At the HSE06 level, Al at the Si position next to F at the O position in quartz (silicon(IV) oxide) [P3₂21, no. 154] (charge +1, spin 1/2, about C1 symmetry, nucleus: O with 2 Si at 1.60 to 1.63 Å, 2.53 Å from the atom with the most spin) (remark: HSE06, which gave the structure, may spread the hole too far) shows a p-orbital spin population in the atom's PAW sphere of 0.077 electrons.